Simulation summary

lead(II) metasilicate (PbSiO₃) (Pm3̄m), -4.5% biaxial (001) strain at constant perpendicular cell length
functional: r²SCAN
lowest optical phonon frequency at Γ (imaginary shown as negative): 150.1 cm-1
average ε∞: 5.479
n∞ (orientational average): 2.341
observed: unstrained PbSiO3 (monoclinic): refractive index 1.961 (at 589 nm, single value)